First-principles data

compound	symmetry	system	functional	result
ScInAlN3	P3m1	-	DFT-PBEsol	shear modulus (VRH average) 127.4 GPa; Hill Young's modulus E_H 318.6 GPa; elastic tensor component C11 406.6 GPa; elastic tensor component C12 133.7 GPa; elastic tensor component C13 99.19 GPa
GaBNAs	P-6m2	-1% biaxial strain in the (0001) plane	PBE+D3(BJ)	shear modulus (VRH average) 41.09 GPa; Hill Young's modulus E_H 105.6 GPa; elastic tensor component C11 417.4 GPa; elastic tensor component C12 167.8 GPa; elastic tensor component C13 4.62 GPa; elastic tensor component C33 30.64 GPa